DFT results

| Formula | Case | Theory | Remark | Result |
|---|---|---|---|---|
| 180° domain wall on the (100) plane of Pca2_1 ZrO2 | with the tetragonal pattern reversed and the polar layers in register, at -1% biaxial strain across the polar axis | r²SCAN+rVV10 | not checked against measurements | domain-wall energy 190 mJ/m²; domain-wall migration barrier for a one-step move of the whole wall, oxygen crossing the cation plane 30.0 mJ/m²; field that removes the barrier for the whole wall to move at 0 K (with oxygen crossing the cation plane) 3.2 MV/cm; ΔP_wall, oxygen crossing the cation plane 130.8 μC cm⁻²; interfacial expansion normal to the DW -5 pm |
| 180° domain wall parallel to (21-30) in ZnS (wurtzite, P6_3mc) | an IDB* with a kink every 2½ cells, whose step moves those kinks | r²SCAN | not checked against measurements | domain-wall energy 177.5 mJ/m²; Ea for one-step motion of the whole domain wall, per unit area 86.7 mJ/m²; change in polarization across the domain wall 127.2 μC cm⁻² |